Calculated properties

According to ωB97M-V/SMD//B3LYP-D4 with no outer waters, In(C<sub>2</sub>H<sub>3</sub>N<sub>3</sub>)<sub>2</sub>(OH)(H<sub>2</sub>O)<sub>3</sub>²⁺ (aq) (octahedral, singlet, ligand bound by 2 ring N, protonated at ring N ×2; ligand, in any protonation state: 1,2,4-triazole) has an In IAO atomic charge of 1.56 e, a mean intrinsic atomic orbital charge per 1,2,4-triazole ligand of 0.33 e, an average IAO charge per water ligand of 0.14 e, a net charge of the coordinated OH group in the intrinsic atomic orbital basis of -0.62 e and a max q<sub>IAO</sub>(H) of 0.440 e. According to ωB97M-V/SMD//B3LYP-D4 with no outer waters, aqueous [In(CN)(H2O)5]²⁺ (octahedral, singlet, ligand bound by 1 C; ligand, in any protonation state: cyanide) has an In IAO atomic charge of 1.58 e, a Σq_IAO over the CN ligand of -0.50 e, an average IAO charge per water ligand of 0.18 e and a max q<sub>IAO</sub>(H) of 0.445 e.